Calculated properties

crystal & symmetry & system & theory & remark & result \\
\hline
baddeleyite-type hafnium(IV) oxide & - & complex of interstitial H and interstitial N (H$_{i}$–N$_{i}$), net spin moment: 0 μB for charge +2, 1 μB for charge +1, metastable defect configuration for charge +1 & DFT (r2SCAN) & a lower electronic state was found; one charge is never the lowest (negative U); one vibration describes it poorly; from an extrapolated curve; such values missed their lab check & Huang-Rhys parameter for charge state +1, from the relaxed geometry of charge state +2 61 \\
non-crystalline Ga-Zn oxide of metal composition Ga:Zn = 1:2 & - & Zn atom (with a share of the trapped electrons; neighbours O at 1.95 and 2.09 Å; nearest metal Ga at 2.49 Å; 1.45 Å from the defect) at an O vacancy (charge 0; the missing O was bonded to 1 Ga and 2 Zn; nearest metals Zn at 1.4 Å, Ga at 1.5 Å, Zn at 2.2 Å, Ga at 3.2 Å and Ga at 3.5 Å) & r²SCAN ΔSCF & not checked against measurements; a learned potential made the glass & Zn 2p core-level binding energy shift relative to the Zn average in the defect-free film 0.37 eV \\
fluorinated m-ZrO$_{2}$($\bar{1}$11) (18.0 F/nm²) with adsorbed HF & - & 0.75 intact molecules per nm² & RPA+rSE@PBEsol//r²SCAN+rVV10 & not checked against measurements; the surface is metastable, as it has a lower form & E$_{slab}$+ads − E$_{slab}$ − E$_{ads}$,free -0.72 eV \\
elementary step *Al(C$_{2}$H$_{5}$)$_{2}$(acac) → *Al(C$_{2}$H$_{5}$)$_{2}$ + *acac on the Al/Rh termination of RhAl(110) & - & acac: acetylacetonate & r²SCAN+rVV10//rev-vdW-DF2 & this method puts whole depositions too far uphill & surface reaction energy ΔE, each adsorbate in its own cell 0.73 eV \\
seventh intermediate in the aqueous cleavage of the Si-N bond of Si(NH2)3-NHSi(OH)3 (a cluster model of silicon nitride) by HF with H3O⁺ & - & 3 further explicit waters, etchant at 1 mol/L, its parts already together, associative path; at this point: adduct & B3LYP-D4/C-PCM & - & internuclear distance of the scissile Si–N bond to the leaving group 2.005 Å \\
wz-GaN:Zn,Zr with 8.33% Zn and 8.33% Zr as percentages of all cation sites & - & (0001)-oriented film at -2% biaxial strain, single Ga$_{40}$Zn$_{4}$Zr$_{4}$N$_{48}$ special quasirandom structure, monodomain & DFT (r2SCAN) & the same calculation in r2SCAN+rVV10 missed its lab check & effective thin-film piezoelectric coefficient d$_{33}$,f (substrate-clamped, along the surface normal) 2.10 pm/V \\
bare β-Si3N4(0001) & - & surface N atom (bonded to 3 Si, and to Zn of the adsorbate; 1.7 Å below the adsorbate-free surface's top heavy atom) beside reacted ZnEt2 (split into C2H5Zn (on N and Si) and C2H5 (on Si)), coverage 0.67 per nm² & r²SCAN on r²SCAN+rVV10 geometries & the surface is metastable, as it has a lower form; other products may be lower & N Bader charge (ground state) -2.26 e; N Bader charge (core-hole state, incl. hole charge) -1.72 e \\
wurtzite-type AlN with yttrium substituted on 16.7% of the cation sites & - & fully relaxed Al$_{40}$Y$_{8}$N$_{48}$ supercell, one special quasi-random structure & hybrid DFT (HSE06) & this method missed its lab check & calculated energy band gap (counting any defect levels) 4.66 eV \\
Nb & Im-3m & B migration by the interstitial mechanism, path: the lowest for long-range travel & DFT (r2SCAN) & an unconfirmed saddle; the same calculation in PBEsol missed its lab check & lowest principal value of the elastic dipole difference, saddle point minus orientation-averaged ground state (positive = expansive) -6.9 eV; intermediate principal value of the saddle-point elastic dipole tensor relative to the orientation-averaged ground state (positive = expansive) 4.0 eV; largest principal value of the saddle-point elastic dipole tensor relative to the orientationally averaged ground-state dipole tensor (positive for lattice expansion) 4.0 eV \\
gas-phase dissociative electron attachment e⁻ + GeMe2Cl2 → GeMe2Cl + Cl⁻ & - & - & r²SCAN-D4//ωB97X-D3(BJ) & not checked against measurements & minimum energy thermochemically required for the reaction at 0 K 0.65 eV \\
low-cristobalite SiO$_{2}$(101) carrying 4.9 single silanol (≡Si–OH) sites per nm² & - & etch step (*O)3SiF + HF(g) + iPrOH(g) → (*O)2SiF2 + *OH + CH3(CH(CH3)(OH))(g) (HF breaking the Si-O back bond, with iPrOH as the proton's relay), 1.63 nm² surface cell & transition-state theory on HSE06-D3(BJ)//r²SCAN+rVV10 with a CCSD(T) cluster correction & r2SCAN+rVV10 missed its lab check on barriers; a higher saddle may lie on the way; a lower path may exist; the products lie above the transition state & common logarithm of the rate coefficient in s⁻¹ for crossing the barrier from the adsorbed state at 25 °C -15.5; common logarithm of the rate coefficient in s⁻¹ for crossing the barrier from the adsorbed state at 250 °C -3.8; common logarithm of the rate coefficient in s⁻¹ for crossing the barrier from the adsorbed state at 600 °C 2.5 \\
gas-phase diatomic PtCl dissociating to Pt + Cl & - & - & PBE0-D3(BJ)//ωB97X-D3(BJ) & not checked against measurements; a ground state's spin is unsure & bond dissociation energy (BDE) at 0 K 3.34 eV \\